{"compound": "ScAl3P4S12Se4", "space_group": "P1, No. 1", "method": "rVV10", "electron effective mass m* [m0]": 0.93}